First-principles data

formula  space group  case  functional  remark  result
PtPd₂Ag₆  C2/m  -  HSE06  doubtful  density of states within about 0.2 eV of the Fermi energy 0.192 states/eV per atom
KRhTe2  R3m  -  HSE06  -  calculated minimum direct band gap 1.363 eV; hole effective mass (harmonic mean over directions) 0.540 m₀
Ag8P  I4/mmm  neutral H interstitial, 27-atom cell  PBEsol  -  density of states within about 0.4 eV of the Fermi energy 0.294 states/eV per atom
Ga5Al3P2As6  Pm  neutral Al vacancy (site 1 of 3), 32-atom cell  r2SCAN+D3(BJ)  doubtful: the moment doesn't fit the electron count, so bands are partly filled on this k-mesh  cell spin magnetic moment 0.667 μB; maximum local spin moment 0.328 μB